DFT results

HSE06 run on Cu2CdGeSeS3 in Cm, ordering with Cm symmetry, 67% of pairs unlike finished: calculated band gap = 1.52 eV
LDA run on C6H2Cl2O4 in P21/c, under biaxial strain of -1% in the (001) plane finished: calculated band gap = 0.96 eV
DD-r2SCANH run on C14H24N2NiO15P4 in C2/c, external pressure of 4 GPa finished: calculated band gap = 5.16 eV
B3PW91 run on Ba2La2Cu2Se3S3 in Pm, +4.5% biaxial strain in the (001) plane finished: calculated band gap = 2.41 eV
HSE06 run on GaB3NP3 in Pm finished: calculated band gap = 0.00 eV
r2SCAN run on C14H18Br2At2N2 in P-1 finished: calculated band gap = 2.71 eV
PBEsol run on Ba3LaCu4 in P4/mmm, on the lattice of Ba3LaAu4 finished: calculated band gap = 0.00 eV
LDA run on AuIn3Bi3 in Fmm2, on the lattice of CuIn3Bi3 finished: calculated band gap = 0.00 eV
PBEsol+U run on Ca2UAs2O10 in C2/m finished: calculated band gap = 2.94 eV
B1WC run on V2CoIrSi2 in P-4m2, +2% uniaxial strain along [110] finished: calculated band gap = 1.12 eV
r2SCAN+SOC run on PdPtB in P2/m, under biaxial strain of +1.5% in the (001) plane finished: calculated band gap = 0.00 eV
AM05 run on PtPdSi2 in P21/m, under biaxial strain of +3.6% in the (010) plane finished: calculated band gap = 0.00 eV
HSE06 run on Mg2Ni2Al in Immm, sheared by +6.75% between the [001] and [100] axes finished: calculated band gap = 0.00 eV
PBEsol run on ScPtAuCu in Pmmm, under biaxial strain of +2.25% in the (001) plane finished: calculated band gap = 0.00 eV
SCAN run on Ba2Al2O5 in P4/mmm finished: calculated band gap = 1.47 eV
AM05 run on In2Ga5Sb7 in R3m finished: calculated band gap = 0.00 eV
DD-r2SCANH run on Ca2HgC3N6 in C2/m finished: calculated band gap = 3.46 eV
HSE06 run on InAl2C in P63/mmc, external pressure of 4 GPa finished: calculated band gap = 0.00 eV
TASK run on Ag4SiGeS6 in P1 finished: calculated band gap = 1.86 eV
MS0 run on CaK2Se2 in P-3m1, under biaxial strain of +1.6% in the (10-10) plane finished: calculated band gap = 2.68 eV
HSE06 run on PdPtNi4B2 in Amm2, +1.6% biaxial strain in (001), no Poisson relaxation (remark: doubtful: it relaxed to a cell whose proportions differ from the given one's by over 8%) finished: calculated band gap = 0.00 eV
rVV10 run on ScOI in C2/m, -1% biaxial strain in the (100) plane finished: calculated band gap = 1.83 eV
GW (G0W0@r2SCAN) run on GaBPAs in R3m finished: calculated band gap = 1.46 eV
HSE06 run on BaLuCuFeO5 in P4mm (remark: not the ground state) finished: calculated band gap = 0.00 eV
SOGGA run on Cd2SSe in R-3m, sheared by +1.5% between the [1-100] and [11-20] axes finished: calculated band gap = 0.00 eV
HSE06 run on PdS2Br6 in P-1 finished: calculated band gap = 2.23 eV
r2SCAN run on Pt2ZnGe2 in P-3m1, external pressure of 8 GPa finished: calculated band gap = 0.00 eV
PBEsol run on Zr3CoBi in P21/m finished: calculated band gap = 0.00 eV
HSE06 run on Nb8Au in I4/mmm, under biaxial strain of +2% in the (001) plane finished: calculated band gap = 0.00 eV
PBEsol run on Pt4Au2InGa in P4/mmm finished: calculated band gap = 0.00 eV
LDA run on K2Cd in P6/mmm, on the lattice of K2Ag finished: calculated band gap = 0.00 eV
HSE06 run on Nb4AlN3 in P63/mmc finished: calculated band gap = 0.00 eV